trigonal Hg2ZnS2Se(11-20) surface in P3m1, 10.4 Å slab / r2SCAN+D3(BJ)-ATM / electron affinity: 4.76 eV
cubic MoCoSi(110) surface in F-43m, 9.8 Å slab / DFT (PBE) / largest spin moment on one atom: 0.011 μB